formula  symmetry  case  functional  remark  result
orthorhombic Al2IrSc (001) surface  Cmcm, #63  14.0-Å-thick slab  TM  -  average DOS within approximately ±0.2 eV of the Fermi level 0.540 states/eV per atom
cubic Bi2Mg6N  Fm-3m, #225  -  r2SCAN  -  average DOS within approximately ±0.2 eV of the Fermi level 0.339 states/eV per atom
TiRu4Ge3  I4/mmm  -  r2SCAN  -  average DOS within approximately ±0.2 eV of the Fermi level 0.132 states/eV per atom
Nb5Ga3  -  (101) film, about 11 Å thick, with Hf for the outermost Nb  r2SCAN  -  average DOS within approximately ±0.2 eV of the Fermi level 0.798 states/eV per atom
trigonal Ni5Pd  P-3m1, #164  -  vdW-DF2  -  average DOS within approximately ±0.2 eV of the Fermi level 1.605 states/eV per atom; spin polarization near EF -78.26 %; maximum spin magnetic moment on a single atom 0.675 μB
Pd4Te  Fdd2  (100) surface, 9.6 Å film  mBEEF  -  average DOS within approximately ±0.2 eV of the Fermi level 0.708 states/eV per atom
tetragonal Pt8Ge (001) surface  I4/mmm, #139  7.9-Å-thick slab  r2SCAN  -  average DOS within approximately ±0.2 eV of the Fermi level 0.926 states/eV per atom
inverse Heusler CoMn2Sb (110) surface  -  6.3-Å-thick slab  vdW-DF-cx  doubtful  average DOS within approximately ±0.2 eV of the Fermi level 1.158 states/eV per atom; spin polarization near EF -15.03 %; maximum spin magnetic moment on a single atom 3.171 μB